* gaseous Cl5Sb in the saturated vapor over solid Sb2Cl10 (SMILES [Cl][Sb-]1([Cl])([Cl])([Cl])[Cl+][Sb-]([Cl])([Cl])([Cl])([Cl])[Cl+]1), molecular crystal, space group P21/c, 4 formula units per primitive cell: PBE0-D4//rev-vdW-DF2 (remark: the same calculation in rev-vdW-DF2 missed its lab check on differences between like compounds; melting and decomposition are ignored) equilibrium mole fraction at the temperature corresponding to a vapor pressure of 1 mmHg 1
* gaseous W2Br8S2 in the saturated vapor over solid W2Br8S2, molecular crystal, space group P21/c, 2 formula units per primitive cell: r²SCAN-D4//rev-vdW-DF2 (remark: the same calculation in rev-vdW-DF2 missed its lab check on differences between like compounds; melting and decomposition are ignored; the crystal's vibrations may need more k-points) equilibrium mole fraction at the temperature corresponding to a vapor pressure of 1 mmHg 5.8e-08
* gaseous La2(C4H14NSi2)6 in the saturated vapor over solid La2(C4H14NSi2)6 (C4H14NSi2 has SMILES C[SiH](C)[N-][SiH](C)C), P-1 phase, molecular solid, 2 formula units in each primitive cell: PBE0-D4//rev-vdW-DF2 (remark: the same calculation in rev-vdW-DF2 missed its lab check on differences between like compounds; melting and decomposition are ignored; this method overstates metal-organics' vapor pressures, on average over tenfold) equilibrium mole fraction at the temperature corresponding to a vapor pressure of 1 mmHg 0.00042
* gaseous GaC3H7S2 in the saturated vapor over solid Ga2(C2H4S2)2(Me)2 (C2H4S2 has SMILES [S-]CC[S-]), molecular crystal, space group P-1, 1 formula unit per primitive cell: r²SCAN+rVV10//rev-vdW-DF2 (remark: the same calculation in rev-vdW-DF2 missed its lab check on differences between like compounds; melting and decomposition are ignored; a free molecule has an imaginary mode) equilibrium mole fraction at the temperature corresponding to a vapor pressure of 1 mmHg 0.10
* gaseous Zr2(acac)2(OiPr)6 in the saturated vapor over solid Zr2(acac)2(OiPr)6, molecular solid crystallizing in P-1, primitive cell containing 1 formula unit: r²SCAN-D4//rev-vdW-DF2 (remark: the same calculation in rev-vdW-DF2 missed its lab check on differences between like compounds; melting and decomposition are ignored; this method overstates metal-organics' vapor pressures, on average over tenfold; the volume may be wrong, to judge by measurements) equilibrium mole fraction at the temperature corresponding to a vapor pressure of 1 mmHg 1
* gaseous TaF5 in the saturated vapor over solid Ta4F20, molecular solid crystallizing in C2/m, primitive cell containing 1 formula unit: r²SCAN-D4//rev-vdW-DF2 (remark: the same calculation in rev-vdW-DF2 missed its lab check on differences between like compounds; melting and decomposition are ignored; a very soft mode may overstate the entropy and pressure) equilibrium mole fraction at the temperature corresponding to a vapor pressure of 1 mmHg 0.0033
* gaseous Al2C12H38N4 in the saturated vapor over solid Al(tmeda)H3, polymeric chains, space group P21/c, 4 formula units in the primitive cell: r²SCAN+rVV10//rev-vdW-DF2 (remark: the same calculation in rev-vdW-DF2 missed its lab check on differences between like compounds; melting and decomposition are ignored) equilibrium mole fraction at the temperature corresponding to a vapor pressure of 1 mmHg 1.9e-05
* gaseous NbOCl3 in the saturated vapor over solid NbOCl3, polymeric chains, space group P-421m, 4 formula units in the primitive cell: PBE0-D4//rev-vdW-DF2 (remark: the same calculation in rev-vdW-DF2 missed its lab check on differences between like compounds; melting and decomposition are ignored; the crystal's vibrations may need more k-points) equilibrium mole fraction at the temperature corresponding to a vapor pressure of 1 mmHg 1